Relaxed structures from a DFT study of Pt on Rh's site at the 1/2⟨110⟩ edge dislocation in Rh (Fm-3m)

They can include metastable forms and reference structures, such as a clean host or a free molecule. Learned potentials proposed many of the starting structures, and made any amorphous part.

The defect in the dipole's cell (PtRh743), relaxed in PBEsol with the first 500 atoms held:
744
Lattice="41.6992 0 0 0.0692 26.1953 2.3156 0 0 9.2623" pbc="T T T"
Rh 16.78 1.034 0.742
Rh 36.153 1.019 0.745
Rh 14 1.176 0.719
Rh 38.925 1.153 0.724
Rh 0.006 1.285 0.7
Rh 11.214 1.309 0.691
Rh 2.791 1.379 0.671
Rh 5.601 1.407 0.656
Rh 8.422 1.389 0.664
Rh 30.493 7.317 0.715
Rh 33.156 7.396 0.716
Rh 35.806 7.503 0.72
Rh 38.43 7.634 0.739
Rh 25.084 0.738 0.801
Rh 27.861 0.737 0.801
Rh 22.314 0.795 0.788
Rh 30.628 0.792 0.788
Rh 19.55 0.901 0.766
Rh 33.389 0.894 0.767
Rh 14.578 7.658 0.751
Rh 12.017 7.824 0.811
Rh 41.007 7.792 0.788
Rh 1.848 7.905 0.868
Rh 4.384 7.889 0.949
Rh 9.481 7.899 0.9
Rh 6.939 7.875 0.963
Rh 7.033 3.547 1.344
Rh 12.718 3.399 1.441
Rh 1.308 3.503 1.411
Rh 9.903 3.521 1.391
Rh 4.162 3.551 1.354
Rh 23.738 2.932 1.529
Rh 26.478 2.904 1.532
Rh 29.216 2.93 1.529
Rh 20.998 3.008 1.517
Rh 31.953 3.004 1.519
Rh 18.252 3.119 1.499
Rh 34.696 3.109 1.502
Rh 37.447 3.234 1.481
Rh 15.493 3.253 1.474
Rh 40.213 3.371 1.452
Rh 31.776 9.541 1.483
Rh 34.407 9.638 1.492
Rh 37.022 9.764 1.509
Rh 13.395 9.936 1.548
Rh 39.62 9.91 1.537
Rh 34.248 16.243 1.51
Rh 36.844 16.389 1.54
Rh 0.509 10.043 1.577
Rh 3.093 10.103 1.615
Rh 5.663 10.103 1.632
Rh 8.229 10.099 1.623
Rh 10.809 10.058 1.59
Rh 39.457 16.518 1.558
Rh 0.388 16.619 1.567
Rh 10.941 16.633 1.568
Rh 3.026 16.684 1.574
Rh 5.665 16.708 1.577
Rh 8.304 16.691 1.575
Rh 5.607 5.671 1.94
Rh 2.731 5.662 2.002
Rh 8.459 5.662 1.965
Rh 11.401 5.601 2.108
Rh 16.992 5.339 2.244
Rh 35.967 5.327 2.25
Rh 14.24 5.472 2.208
Rh 38.702 5.452 2.223
Rh 41.498 5.583 2.156
Rh 7.062 25.436 2.25
Rh 22.426 5.138 2.272
Rh 25.132 5.09 2.277
Rh 27.836 5.09 2.277
Rh 30.541 5.136 2.273
Rh 19.714 5.225 2.262
Rh 33.25 5.219 2.264
Rh 33.052 11.78 2.257
Rh 35.662 11.901 2.276
Rh 38.263 12.043 2.299
Rh 12.157 12.201 2.336
Rh 40.862 12.181 2.328
Rh 35.438 18.519 2.309
Rh 38.056 18.652 2.33
Rh 1.667 18.846 2.336
Rh 40.704 18.763 2.335
Rh 4.334 18.893 2.336
Rh 7.002 18.897 2.336
Rh 9.669 18.858 2.336
Rh 34.92 25 2.33
Rh 37.693 25.135 2.309
Rh 15.367 25.154 2.306
Rh 12.598 25.284 2.283
Rh 40.458 25.262 2.287
Rh 1.52 25.368 2.266
Rh 4.286 25.429 2.251
Rh 9.834 25.385 2.261
Rh 1.765 12.274 2.36
Rh 4.365 12.309 2.383
Rh 6.959 12.308 2.386
Rh 9.555 12.281 2.368
Rh 29.353 24.784 2.384
Rh 32.139 24.871 2.355
Rh 15.391 1.105 3.046
Rh 37.538 1.086 3.05
Rh 12.607 1.247 3.021
Rh 40.314 1.221 3.028
Rh 1.398 1.339 3
Rh 4.191 1.401 2.976
Rh 7.014 1.404 2.972
Rh 9.82 1.358 2.991
Rh 29.16 7.291 3.031
Rh 31.826 7.352 3.031
Rh 34.484 7.447 3.033
Rh 15.878 7.583 3.05
Rh 37.122 7.566 3.042
Rh 34.305 14.039 3.05
Rh 26.473 0.73 3.118
Rh 20.932 0.843 3.093
Rh 23.698 0.76 3.112
Rh 29.246 0.758 3.112
Rh 32.009 0.839 3.093
Rh 18.166 0.966 3.069
Rh 34.77 0.955 3.071
Rh 13.291 7.742 3.093
Rh 39.725 7.71 3.074
Rh 0.58 7.864 3.14
Rh 36.904 14.182 3.078
Rh 39.507 14.319 3.099
Rh 0.423 14.427 3.116
Rh 10.9 14.44 3.12
Rh 3.044 14.491 3.131
Rh 5.663 14.512 3.139
Rh 8.281 14.496 3.134
Rh 36.52 20.767 3.131
Rh 39.245 20.887 3.111
Rh 0.26 20.987 3.099
Rh 11.084 21.003 3.098
Rh 2.967 21.057 3.092
Rh 5.671 21.086 3.089
Rh 8.376 21.067 3.091
Rh 3.115 7.908 3.229
Rh 10.748 7.88 3.169
Rh 33.753 20.635 3.176
Rh 5.66 7.875 3.282
Rh 8.213 7.888 3.255
Rh 2.727 3.541 3.696
Rh 5.598 3.55 3.658
Rh 8.47 3.543 3.677
Rh 11.318 3.47 3.736
Rh 25.108 2.911 3.847
Rh 27.847 2.91 3.847
Rh 22.369 2.965 3.84
Rh 30.584 2.962 3.841
Rh 19.627 3.06 3.824
Rh 33.324 3.054 3.827
Rh 16.875 3.184 3.803
Rh 36.07 3.17 3.808
Rh 14.108 3.325 3.774
Rh 38.828 3.302 3.783
Rh 41.604 3.441 3.75
Rh 33.093 9.586 3.803
Rh 35.717 9.698 3.815
Rh 38.323 9.835 3.837
Rh 35.545 16.317 3.842
Rh 1.567 23.199 3.843
Rh 9.782 23.215 3.841
Rh 4.304 23.256 3.836
Rh 7.043 23.263 3.835
Rh 12.102 10.006 3.884
Rh 40.914 9.983 3.872
Rh 1.802 10.084 3.913
Rh 4.38 10.106 3.942
Rh 6.945 10.101 3.946
Rh 9.517 10.087 3.924
Rh 38.149 16.457 3.866
Rh 40.77 16.573 3.879
Rh 1.706 16.656 3.886
Rh 4.346 16.701 3.892
Rh 6.985 16.704 3.892
Rh 9.623 16.667 3.887
Rh 32.239 22.713 3.938
Rh 35.018 22.852 3.903
Rh 37.778 22.985 3.877
Rh 12.524 23.124 3.856
Rh 40.526 23.104 3.858
Rh 9.921 5.642 4.338
Rh 4.181 5.672 4.271
Rh 7.027 5.668 4.258
Rh 1.252 5.631 4.398
Rh 15.623 5.404 4.545
Rh 12.839 5.542 4.488
Rh 40.089 5.519 4.515
Rh 23.779 5.109 4.591
Rh 26.484 5.084 4.593
Rh 29.188 5.107 4.591
Rh 21.071 5.178 4.583
Rh 31.895 5.173 4.585
Rh 18.355 5.279 4.57
Rh 34.607 5.27 4.573
Rh 37.33 5.388 4.554
Rh 34.359 11.836 4.581
Rh 36.964 11.971 4.602
Rh 39.562 12.115 4.629
Rh 34.145 18.441 4.602
Rh 36.742 18.589 4.638
Rh 39.378 18.711 4.65
Rh 16.755 25.083 4.633
Rh 36.308 25.068 4.635
Rh 13.981 25.221 4.61
Rh 39.076 25.2 4.614
Rh 0.14 25.319 4.592
Rh 11.216 25.34 4.587
Rh 2.901 25.405 4.573
Rh 5.673 25.44 4.565
Rh 8.449 25.417 4.569
Rh 0.464 12.235 4.659
Rh 10.856 12.248 4.668
Rh 3.066 12.298 4.689
Rh 5.662 12.311 4.703
Rh 8.256 12.3 4.695
Rh 0.334 18.808 4.651
Rh 11.001 18.823 4.651
Rh 3 18.874 4.652
Rh 5.669 18.9 4.652
Rh 8.336 18.883 4.652
Rh 30.748 24.82 4.686
Rh 33.53 24.933 4.658
Rh 0.006 1.285 5.331
Rh 11.214 1.309 5.322
Rh 2.791 1.379 5.302
Rh 5.601 1.407 5.287
Rh 8.422 1.389 5.295
Rh 30.493 7.317 5.347
Rh 33.156 7.396 5.347
Rh 25.084 0.738 5.432
Rh 27.861 0.737 5.432
Rh 22.314 0.795 5.419
Rh 30.628 0.792 5.419
Rh 19.55 0.901 5.397
Rh 33.389 0.894 5.398
Rh 16.78 1.034 5.373
Rh 36.153 1.019 5.376
Rh 14 1.176 5.35
Rh 38.925 1.153 5.355
Rh 35.806 7.503 5.351
Rh 38.43 7.634 5.37
Rh 14.578 7.658 5.382
Rh 12.017 7.824 5.443
Rh 41.007 7.792 5.419
Rh 35.604 14.11 5.38
Rh 38.204 14.253 5.405
Rh 40.813 14.378 5.423
Rh 1.733 14.465 5.44
Rh 9.59 14.474 5.443
Rh 37.885 20.829 5.435
Rh 40.603 20.94 5.42
Rh 1.614 21.026 5.41
Rh 9.729 21.04 5.409
Rh 12.44 20.958 5.419
Rh 4.32 21.077 5.406
Rh 7.023 21.083 5.405
Rh 1.848 7.905 5.5
Rh 9.481 7.899 5.531
Rh 4.354 14.506 5.452
Rh 6.972 14.509 5.454
Rh 35.145 20.702 5.464
Rh 4.384 7.889 5.58
Rh 6.939 7.875 5.594
Rh 1.308 3.503 6.042
Rh 7.033 3.547 5.975
Rh 9.903 3.521 6.022
Rh 4.162 3.551 5.985
Rh 20.998 3.008 6.148
Rh 18.252 3.119 6.13
Rh 34.696 3.109 6.133
Rh 37.447 3.234 6.112
Rh 15.493 3.252 6.105
Rh 12.718 3.399 6.072
Rh 40.213 3.371 6.083
Rh 31.776 9.541 6.114
Rh 34.407 9.638 6.123
Rh 37.022 9.764 6.14
Rh 34.248 16.243 6.141
Rh 5.673 23.266 6.15
Rh 23.738 2.932 6.16
Rh 26.478 2.904 6.163
Rh 29.216 2.93 6.161
Rh 31.953 3.004 6.15
Rh 13.395 9.936 6.179
Rh 39.62 9.91 6.169
Rh 0.509 10.043 6.208
Rh 3.093 10.103 6.246
Rh 10.809 10.058 6.221
Rh 36.844 16.389 6.171
Rh 39.457 16.518 6.189
Rh 0.388 16.619 6.198
Rh 10.941 16.633 6.199
Rh 3.026 16.684 6.205
Rh 5.665 16.708 6.208
Rh 8.304 16.691 6.206
Rh 33.633 22.782 6.235
Rh 36.4 22.92 6.205
Rh 39.153 23.047 6.183
Rh 13.897 23.066 6.181
Rh 0.198 23.155 6.166
Rh 2.935 23.233 6.154
Rh 8.413 23.245 6.153
Rh 11.152 23.174 6.163
Rh 5.663 10.103 6.263
Rh 8.229 10.099 6.254
Rh 2.731 5.662 6.633
Rh 5.607 5.671 6.571
Rh 8.459 5.662 6.597
Rh 11.401 5.601 6.739
Rh 14.24 5.472 6.839
Rh 41.498 5.583 6.787
Rh 22.426 5.138 6.903
Rh 25.132 5.09 6.908
Rh 27.836 5.09 6.908
Rh 30.541 5.136 6.904
Rh 19.714 5.225 6.893
Rh 33.25 5.219 6.895
Rh 16.992 5.339 6.875
Rh 35.967 5.327 6.881
Rh 38.702 5.452 6.854
Rh 33.052 11.78 6.888
Rh 35.662 11.901 6.907
Rh 38.263 12.043 6.93
Rh 35.438 18.519 6.94
Rh 37.693 25.135 6.94
Rh 15.367 25.154 6.937
Rh 12.598 25.284 6.914
Rh 40.458 25.262 6.919
Rh 1.52 25.368 6.897
Rh 4.286 25.429 6.883
Rh 7.062 25.436 6.881
Rh 9.834 25.385 6.892
Rh 12.157 12.201 6.967
Rh 40.862 12.181 6.959
Rh 1.765 12.274 6.991
Rh 4.365 12.309 7.014
Rh 6.959 12.308 7.017
Rh 9.555 12.281 6.999
Rh 38.056 18.652 6.961
Rh 1.667 18.846 6.967
Rh 40.704 18.763 6.967
Rh 4.334 18.893 6.967
Rh 7.002 18.897 6.967
Rh 9.669 18.858 6.967
Rh 29.353 24.784 7.015
Rh 32.139 24.871 6.986
Rh 34.92 25 6.961
Rh 1.398 1.339 7.631
Rh 4.191 1.401 7.607
Rh 7.014 1.404 7.603
Rh 9.82 1.358 7.622
Rh 26.473 0.73 7.749
Rh 20.932 0.843 7.724
Rh 23.698 0.76 7.743
Rh 29.246 0.758 7.742
Rh 32.009 0.839 7.724
Rh 18.166 0.966 7.7
Rh 34.77 0.955 7.702
Rh 15.391 1.105 7.677
Rh 37.538 1.086 7.681
Rh 12.607 1.247 7.652
Rh 40.314 1.221 7.659
Rh 29.16 7.291 7.662
Rh 31.826 7.352 7.662
Rh 34.484 7.447 7.663
Rh 15.878 7.583 7.681
Rh 37.122 7.566 7.673
Rh 13.291 7.742 7.723
Rh 39.725 7.71 7.705
Rh 34.305 14.039 7.682
Rh 36.904 14.182 7.709
Rh 39.507 14.319 7.73
Rh 0.423 14.427 7.747
Rh 39.245 20.887 7.742
Rh 0.26 20.987 7.73
Rh 11.084 21.003 7.729
Rh 2.967 21.057 7.723
Rh 5.671 21.086 7.721
Rh 8.376 21.067 7.722
Rh 0.58 7.864 7.771
Rh 10.748 7.88 7.8
Rh 10.9 14.44 7.751
Rh 3.044 14.491 7.762
Rh 5.663 14.512 7.77
Rh 8.281 14.496 7.765
Rh 33.753 20.635 7.808
Rh 36.52 20.767 7.763
Rh 3.115 7.909 7.86
Rh 5.66 7.875 7.913
Rh 8.213 7.888 7.885
Rh 2.727 3.541 8.327
Rh 5.598 3.55 8.288
Rh 8.47 3.543 8.308
Rh 16.874 3.183 8.434
Rh 36.07 3.17 8.439
Rh 14.108 3.325 8.405
Rh 38.828 3.302 8.414
Rh 41.604 3.441 8.381
Rh 11.318 3.469 8.366
Rh 33.093 9.586 8.434
Rh 35.717 9.698 8.446
Rh 25.108 2.911 8.478
Rh 27.847 2.91 8.478
Rh 22.369 2.965 8.471
Rh 30.584 2.962 8.472
Rh 19.627 3.06 8.455
Rh 33.324 3.054 8.457
Rh 38.323 9.835 8.468
Rh 12.102 10.006 8.515
Rh 40.914 9.983 8.503
Rh 1.802 10.084 8.544
Rh 35.545 16.317 8.473
Rh 38.149 16.457 8.497
Rh 40.77 16.573 8.51
Rh 1.706 16.656 8.517
Rh 4.346 16.701 8.523
Rh 6.985 16.704 8.523
Rh 9.623 16.667 8.518
Rh 35.018 22.852 8.534
Rh 37.778 22.985 8.508
Rh 12.524 23.124 8.487
Rh 40.526 23.104 8.489
Rh 1.567 23.199 8.474
Rh 9.782 23.215 8.472
Rh 4.304 23.256 8.467
Rh 7.043 23.263 8.466
Rh 4.38 10.106 8.573
Rh 6.945 10.101 8.577
Rh 9.517 10.087 8.555
Rh 32.239 22.713 8.569
Rh 4.181 5.672 8.902
Rh 7.027 5.668 8.889
Rh 1.251 5.631 9.029
Rh 9.921 5.642 8.969
Rh 12.839 5.542 9.119
Rh 40.089 5.519 9.145
Rh 23.779 5.109 9.221
Rh 26.484 5.084 9.224
Rh 29.188 5.107 9.222
Rh 21.071 5.178 9.214
Rh 31.895 5.173 9.216
Rh 18.355 5.279 9.201
Rh 34.607 5.27 9.204
Rh 15.623 5.404 9.176
Rh 37.33 5.388 9.185
Rh 34.359 11.836 9.212
Rh 36.964 11.971 9.233
Rh 34.145 18.441 9.233
Rh 13.981 25.221 9.241
Rh 39.076 25.2 9.245
Rh 0.14 25.319 9.223
Rh 11.216 25.34 9.218
Rh 2.901 25.405 9.204
Rh 5.673 25.44 9.196
Rh 8.449 25.417 9.2
Rh 39.562 12.115 9.259
Rh 0.464 12.235 9.29
Rh 10.856 12.248 9.299
Rh 3.066 12.298 9.32
Rh 5.662 12.311 9.334
Rh 8.256 12.3 9.326
Rh 36.742 18.589 9.269
Rh 39.378 18.711 9.28
Rh 0.334 18.808 9.282
Rh 11.001 18.823 9.282
Rh 3 18.874 9.282
Rh 5.669 18.9 9.283
Rh 8.336 18.883 9.282
Rh 30.748 24.82 9.317
Rh 33.53 24.933 9.288
Rh 16.755 25.083 9.264
Rh 36.308 25.068 9.266
Rh 35.604 14.11 10.011
Rh 38.204 14.253 10.035
Rh 1.614 21.026 10.041
Rh 9.729 21.04 10.04
Rh 12.44 20.958 10.05
Rh 4.32 21.078 10.036
Rh 7.023 21.083 10.036
Rh 40.813 14.378 10.054
Rh 1.733 14.465 10.071
Rh 4.354 14.506 10.083
Rh 6.972 14.509 10.085
Rh 9.59 14.474 10.074
Rh 35.145 20.702 10.095
Rh 37.885 20.829 10.066
Rh 40.603 20.94 10.051
Rh 36.4 22.92 10.836
Rh 39.153 23.047 10.813
Rh 13.897 23.066 10.812
Rh 0.198 23.155 10.796
Rh 2.935 23.233 10.785
Rh 8.413 23.245 10.784
Rh 11.152 23.174 10.794
Rh 5.673 23.266 10.781
Rh 33.633 22.782 10.866
Rh 22.491 7.319 0.716
Rh 25.158 7.275 0.715
Rh 27.826 7.274 0.715
Rh 19.832 7.402 0.718
Rh 17.188 7.516 0.725
Rh 23.949 16.071 1.446
Rh 26.513 16.068 1.421
Rh 29.08 16.065 1.433
Rh 21.224 9.545 1.485
Rh 23.86 9.482 1.478
Rh 26.499 9.461 1.475
Rh 29.138 9.481 1.477
Rh 18.597 9.648 1.496
Rh 15.987 9.782 1.516
Rh 21.354 16.122 1.481
Rh 31.662 16.115 1.469
Rh 18.772 16.253 1.509
Rh 16.179 16.405 1.539
Rh 13.568 16.535 1.557
Rh 25.238 18.294 2.091
Rh 27.792 18.286 2.096
Rh 22.576 11.702 2.241
Rh 25.196 11.662 2.23
Rh 27.813 11.661 2.23
Rh 30.433 11.698 2.241
Rh 22.697 18.275 2.162
Rh 30.33 18.261 2.172
Rh 20.158 18.368 2.247
Rh 19.958 11.787 2.259
Rh 17.351 11.915 2.279
Rh 14.754 12.064 2.305
Rh 32.867 18.359 2.255
Rh 17.59 18.532 2.305
Rh 14.975 18.67 2.328
Rh 12.33 18.78 2.334
Rh 18.145 25.013 2.329
Rh 23.722 24.788 2.384
Rh 26.541 24.765 2.396
Rh 20.931 24.877 2.356
Rh 23.824 7.292 3.031
Rh 26.492 7.269 3.031
Rh 21.16 7.357 3.032
Rh 18.507 7.456 3.036
Rh 21.312 13.929 3.021
Rh 23.914 13.871 2.993
Rh 26.509 13.858 2.98
Rh 29.103 13.868 2.991
Rh 31.705 13.924 3.019
Rh 18.712 14.049 3.05
Rh 16.116 14.199 3.079
Rh 13.514 14.338 3.101
Rh 16.527 20.784 3.133
Rh 13.798 20.906 3.11
Rh 19.302 20.646 3.183
Rh 22.203 20.539 3.323
Rh 30.873 20.53 3.306
Rh 25.113 20.504 3.421
Rh 27.956 20.498 3.417
Rh 25.229 16.069 3.738
Rh 27.795 16.064 3.738
Rh 22.542 9.51 3.796
Rh 25.18 9.466 3.791
Rh 27.819 9.466 3.791
Rh 30.458 9.506 3.796
Rh 19.908 9.592 3.805
Rh 17.29 9.712 3.82
Rh 14.689 9.858 3.846
Rh 22.654 16.087 3.762
Rh 30.37 16.079 3.765
Rh 20.068 16.179 3.802
Rh 32.955 16.172 3.806
Rh 17.479 16.331 3.84
Rh 14.877 16.474 3.865
Rh 12.256 16.589 3.878
Rh 20.825 22.718 3.94
Rh 18.038 22.864 3.903
Rh 15.274 23.004 3.876
Rh 23.665 22.632 3.998
Rh 26.539 22.622 4.026
Rh 29.41 22.625 3.993
Rh 23.965 18.282 4.434
Rh 26.515 18.296 4.399
Rh 29.063 18.265 4.444
Rh 26.504 11.656 4.543
Rh 21.427 18.302 4.519
Rh 31.597 18.293 4.532
Rh 21.267 11.738 4.565
Rh 23.886 11.676 4.55
Rh 29.123 11.674 4.55
Rh 31.744 11.733 4.565
Rh 18.653 11.847 4.583
Rh 16.051 11.988 4.606
Rh 13.456 12.137 4.636
Rh 18.881 18.45 4.596
Rh 16.289 18.604 4.635
Rh 13.655 18.728 4.648
Rh 22.325 24.824 4.687
Rh 25.127 24.77 4.708
Rh 27.952 24.767 4.708
Rh 19.538 24.941 4.657
Rh 22.491 7.319 5.348
Rh 25.158 7.275 5.346
Rh 27.826 7.274 5.346
Rh 19.831 7.402 5.349
Rh 22.614 13.893 5.318
Rh 25.213 13.861 5.297
Rh 27.806 13.859 5.298
Rh 30.404 13.889 5.319
Rh 20.01 13.982 5.35
Rh 17.188 7.515 5.356
Rh 33.006 13.975 5.35
Rh 17.414 14.123 5.381
Rh 14.817 14.272 5.407
Rh 12.208 14.394 5.426
Rh 15.16 20.847 5.435
Rh 32.337 20.574 5.541
Rh 17.905 20.716 5.467
Rh 20.729 20.582 5.555
Rh 23.674 20.515 5.705
Rh 26.535 20.501 5.742
Rh 29.399 20.504 5.695
Rh 23.949 16.075 6.049
Rh 26.514 16.068 6.049
Rh 21.223 9.545 6.116
Rh 23.86 9.482 6.108
Rh 26.499 9.462 6.106
Rh 29.138 9.481 6.108
Rh 18.597 9.649 6.127
Rh 15.987 9.782 6.147
Rh 21.356 16.125 6.083
Rh 29.081 16.065 6.064
Rh 31.662 16.115 6.101
Rh 18.773 16.252 6.136
Rh 16.179 16.405 6.169
Rh 13.568 16.535 6.188
Rh 19.427 22.79 6.235
Rh 16.654 22.936 6.204
Rh 25.103 22.624 6.335
Rh 27.975 22.62 6.332
Rh 22.235 22.661 6.283
Rh 30.833 22.655 6.278
Rh 25.239 18.295 6.723
Rh 27.793 18.286 6.727
Rh 22.697 18.292 6.782
Rh 30.33 18.261 6.803
Rh 22.576 11.697 6.872
Rh 25.195 11.662 6.861
Rh 27.813 11.661 6.861
Rh 30.433 11.698 6.872
Rh 19.958 11.788 6.89
Rh 17.351 11.915 6.91
Rh 14.754 12.064 6.936
Rh 20.157 18.363 6.879
Rh 32.867 18.359 6.886
Rh 17.591 18.532 6.935
Rh 14.975 18.67 6.958
Rh 12.33 18.78 6.965
Rh 23.722 24.788 7.015
Rh 26.54 24.764 7.026
Rh 20.931 24.876 6.987
Rh 18.145 25.012 6.96
Rh 21.306 13.915 7.646
Rh 23.92 13.858 7.617
Rh 26.51 13.859 7.611
Rh 29.104 13.868 7.622
Rh 23.824 7.291 7.662
Rh 26.492 7.269 7.662
Rh 21.16 7.356 7.663
Rh 18.507 7.456 7.666
Rh 31.706 13.924 7.65
Rh 18.711 14.049 7.682
Rh 16.116 14.199 7.71
Rh 13.514 14.338 7.732
Rh 13.798 20.906 7.741
Rh 19.302 20.645 7.814
Rh 16.527 20.784 7.764
Rh 30.873 20.53 7.937
Rh 22.206 20.544 7.957
Rh 27.957 20.498 8.048
Rh 25.115 20.507 8.05
Rh 22.541 9.507 8.427
Rh 25.18 9.466 8.422
Rh 27.819 9.466 8.422
Rh 30.458 9.506 8.427
Rh 19.908 9.592 8.436
Pt 22.651 16.084 8.393
Rh 25.244 16.071 8.369
Rh 27.796 16.065 8.37
Rh 30.37 16.079 8.396
Rh 20.051 16.182 8.436
Rh 32.956 16.172 8.437
Rh 17.289 9.712 8.451
Rh 14.689 9.858 8.477
Rh 17.477 16.331 8.471
Rh 14.876 16.474 8.496
Rh 12.255 16.589 8.51
Rh 18.038 22.864 8.534
Rh 15.274 23.004 8.507
Rh 23.667 22.634 8.631
Rh 29.41 22.625 8.625
Rh 20.823 22.719 8.571
Rh 26.54 22.623 8.656
Rh 26.517 18.297 9.03
Rh 23.966 18.299 9.065
Rh 29.064 18.265 9.075
Rh 21.266 11.734 9.197
Rh 23.887 11.673 9.182
Rh 26.504 11.657 9.175
Rh 29.123 11.674 9.181
Rh 31.744 11.733 9.196
Rh 18.652 11.847 9.215
Rh 16.051 11.988 9.238
Rh 21.424 18.318 9.159
Rh 31.597 18.293 9.163
Rh 18.878 18.45 9.227
Rh 13.456 12.138 9.267
Rh 16.287 18.605 9.266
Rh 13.655 18.728 9.279
Rh 22.325 24.824 9.318
Rh 25.128 24.77 9.339
Rh 27.952 24.768 9.339
Rh 19.538 24.941 9.288
Rh 25.212 13.862 9.929
Rh 27.805 13.859 9.93
Rh 22.613 13.878 9.961
Rh 30.404 13.889 9.951
Rh 20.011 13.982 9.982
Rh 33.006 13.975 9.982
Rh 17.414 14.123 10.013
Rh 14.816 14.272 10.038
Rh 12.208 14.395 10.057
Rh 17.905 20.716 10.099
Rh 15.16 20.847 10.066
Rh 20.725 20.586 10.186
Rh 32.337 20.574 10.172
Rh 23.677 20.518 10.341
Rh 29.399 20.504 10.327
Rh 26.534 20.501 10.374
Rh 16.654 22.936 10.835
Rh 22.234 22.66 10.914
Rh 30.833 22.655 10.909
Rh 19.426 22.792 10.867
Rh 25.105 22.626 10.967
Rh 27.974 22.62 10.964
